Simulation summary

## a-SiO2 surface at a coverage of 4.1 OH/nm², band of the twist of CH2 bonded to C and N (mixed with the rock of CH3 bonded to C; the lower in wavenumber of 2 such; one mode per cell) at the reacting site before the step (O)2Hf(NEtMe)2* + H2O → (O)2Hf(NEtMe)(OH)* + HNEtMe (earlier: Hf(NEtMe)4 binds at O-H and loses NEtMe as HNEtMe, then the grafted group loses NEtMe as HNEtMe to another O-H), supercell cross-section 1.5 nm²
r2SCAN+rVV10 results
remark: not checked against measurements; one small patch, and a learned potential made the glass
integrated IR absorption intensity per cell, polarised along the surface normal: 0.1 km/mol